Calculated properties

amorphous Ga-Zn-O with Ga:Zn = 1:1, Zn atom (bonded to 4 O; 2.69 Å from the defect) at interstitial H (charge +1; as a hydroxyl; nearest metals Zn at 2.3 Å, Ga at 2.3 Å, Zn at 2.4 Å, Ga at 2.6 Å and Ga at 2.6 Å) by r2SCAN (remark: such values missed their lab check; a learned potential made the glass; the sign means little, as η is near 1) → ⁶⁷Zn C_Q 28.8 MHz, EFG tensor asymmetry 0.91
amorphous Ga-Zn-O with Ga:Zn = 1:5, Zn atom (with a share of the trapped electrons; neighbours O at 1.96, 1.98 and 2.23 Å; nearest metal Zn at 2.42 Å; 2.22 Å from the defect) at interstitial H (charge -1; as a hydroxyl; nearest metals Zn at 2.2 Å, Zn at 2.3 Å, Zn at 2.3 Å, Zn at 2.4 Å and Zn at 2.5 Å) by r2SCAN (remark: such values missed their lab check; a learned potential made the glass; it may ionize in a larger cell; metals trap two of the electrons, and in HSE06 such forms are almost never as stable as charge +1) → ⁶⁷Zn C_Q 25.8 MHz, EFG tensor asymmetry 0.73
amorphous In-Zn-O with In:Zn = 1:5, Zn atom (bonded to 4 O at 1.84 to 2.07 Å), defect-free, melt-quenched sample 3 by r2SCAN (remark: such values missed their lab check; a learned potential made the glass) → ⁶⁷Zn C_Q 32.8 MHz, EFG tensor asymmetry 0.25
amorphous Ga-Zn-O with Ga:Zn = 2:1, Zn atom (bonded to 4 O at 1.91 to 2.03 Å) (the lower in coupling of 2 such), defect-free, melt-quenched sample 4 by HSE06 on r²SCAN geometries (remark: such values missed their lab check; a learned potential made the glass; the sign means little, as η is near 1) → ⁶⁷Zn C_Q -16.4 MHz